Formula	Space group	Case	Functional	Remark	Result
rhombohedral Bi2Se3	R-3m	As on Bi's site, in the growth that favours it most, with chemical potentials relative to the elements of 0 eV for As and -0.75 eV for Bi	r2SCAN+rVV10 with HSE06 band edges	not checked against measurements	defect formation energy ΔHD,q (q = +2, EF = EV) 0.80 eV; defect formation energy ΔHD,q (q = 0, EF = EV) 0.16 eV; formation energy for EF in the middle of the band gap 0.16 eV
pristine Pt(111)	-	C atom (in C4H10AlO; bonded to H, O and 2 C) of the adsorbed product of the step AlMe2(OiPr) → AlMe(OiPr)* + Me*, adsorbate coverage of 0.94 per nm²	RPBE ΔSCF on r2SCAN+rVV10 geometries	not checked against measurements; the program warned about the relaxation's electronic state; the product may have lower forms	core-level C 1s binding-energy shift (relative to C bonded to H, O and 2 C in gaseous AlMe2(OiPr), after adding the adsorbate-free surface's work function) -0.82 eV
pristine W(110)	-	surface W atom (bonded to 10 W, and to Br of the adsorbate; level with the adsorbate-free surface's top heavy atom; one of 4 alike) beside reacted TiBr4 (split into Br2Ti (on W) and 2 × Br (on W)), adsorbate coverage of 0.88 per nm²	r2SCAN+rVV10	other products may be lower	min. W-W bond distance 2.68 Å; W-W bond length (max) 3.21 Å; d(W–Br_ads) 2.66 Å
H₂ adsorbed on the Mo(321) surface at an ethylbenzene precoverage of 1.8 nm⁻²	-	1.67 nm² cell, PhEt: ethylbenzene	rev-vdW-DF2	it may split as it lands	closest H(ads)–Mo(surf) contact 1.88 Å; length of the H–H bond in the adsorbed state 0.91 Å